{"compound": "the reaction W(CH3)6(g) + 4 SiH3Cl(g) → WSi2(s) + 2 SiCl2(g) + 6 H2(g) + 6 CH3(g)", "method": "rev-vdW-DF2", "remark": "this method missed its lab check, putting depositions too far uphill", "electronic reaction energy [eV]": 8.79, "reaction free energy with each gas at 1 bar (200 °C) [eV]": 2.08, "reaction free energy with each gas at 1 bar (300 °C) [eV]": 0.86, "reaction free energy with each gas at 1 bar (400 °C) [eV]": -0.35}
{"compound": "reaction Ru(acac)2(CO)2(g) + 8 O2(g) → Ru(s) + 10 CO2(g) + 2 CO(g) + 7 H2(g)", "system": "acac: acetylacetonate", "method": "optB88-vdW//rev-vdW-DF2", "remark": "this method missed its lab check, putting depositions too far uphill", "electronic reaction energy [eV]": -27.96, "reaction free energy with each gas at 1 bar (200 °C) [eV]": -35.20, "reaction free energy with each gas at 1 bar (300 °C) [eV]": -36.44, "reaction free energy with each gas at 1 bar (400 °C) [eV]": -37.69}
{"compound": "reaction 3 Mo(N(CH3)2)4(g) + SiH3CH3(g) → Mo3Si(s) + 12 CH3NCH2(g) + 7 H2(g) + CH4(g)", "method": "rev-vdW-DF2", "remark": "this method missed its lab check, putting depositions too far uphill", "electronic reaction energy [eV]": 7.99, "reaction free energy with each gas at 1 bar (200 °C) [eV]": -4.96, "reaction free energy with each gas at 1 bar (300 °C) [eV]": -7.24, "reaction free energy with each gas at 1 bar (400 °C) [eV]": -9.53}
{"compound": "overall reaction NbI5(g) + (9/2) SiH3CH3(g) = NbSi2(s) + (5/2) SiI2(g) + (27/4) H2(g) + (9/2) CH3(g)", "method": "optB88-vdW//rev-vdW-DF2", "remark": "this method missed its lab check, putting depositions too far uphill", "electronic reaction energy [eV]": 11.45, "reaction free energy with each gas at 1 bar (200 °C) [eV]": 5.45, "reaction free energy with each gas at 1 bar (300 °C) [eV]": 4.37, "reaction free energy with each gas at 1 bar (400 °C) [eV]": 3.28}
{"compound": "the reaction Mo(C6H6)(CO)3(g) + O3(g) → Mo(s) + C6H6(g) + 3 CO2(g)", "method": "r2SCAN+rVV10//rev-vdW-DF2", "remark": "this method missed its lab check, putting depositions too far uphill", "electronic reaction energy [eV]": -9.03, "reaction free energy with each gas at 1 bar (200 °C) [eV]": -10.10, "reaction free energy with each gas at 1 bar (300 °C) [eV]": -10.33, "reaction free energy with each gas at 1 bar (400 °C) [eV]": -10.56}
{"compound": "deposition of TiAl(s) from TiBr4(g) and 7/6 Al(CH3)3(g), releasing 1/6 AlBr3(g) and 7/2 CH3Br(g)", "method": "r2SCAN+rVV10//rev-vdW-DF2", "remark": "this method missed its lab check, putting depositions too far uphill", "electronic reaction energy [eV]": 4.15, "reaction free energy with each gas at 1 bar (200 °C) [eV]": 3.59, "reaction free energy with each gas at 1 bar (300 °C) [eV]": 3.46, "reaction free energy with each gas at 1 bar (400 °C) [eV]": 3.34}
{"compound": "reaction Rh(acac)(CO)2(g) + 3/2 Al(CH3)3(g) → Rh(s) + 3/2 Al(acac)(CH3)2(g) + 1/8 Hacac(g) + 3/8 CO2(g)", "system": "Hacac: acetylacetone (enol), acac: acetylacetonate", "method": "rev-vdW-DF2", "remark": "this method missed its lab check, putting depositions too far uphill", "electronic reaction energy [eV]": -4.33, "reaction free energy with each gas at 1 bar (200 °C) [eV]": -3.41, "reaction free energy with each gas at 1 bar (300 °C) [eV]": -3.25, "reaction free energy with each gas at 1 bar (400 °C) [eV]": -3.09}
{"compound": "the reaction 1/2 Co2(CO)8(g) + 2/3 Si3H8(g) → CoSi2(s) + 4 CO(g) + 8/3 H2(g)", "method": "rev-vdW-DF2", "remark": "this method missed its lab check, putting depositions too far uphill", "electronic reaction energy [eV]": 1.32, "reaction free energy with each gas at 1 bar (200 °C) [eV]": -2.28, "reaction free energy with each gas at 1 bar (300 °C) [eV]": -2.96, "reaction free energy with each gas at 1 bar (400 °C) [eV]": -3.64}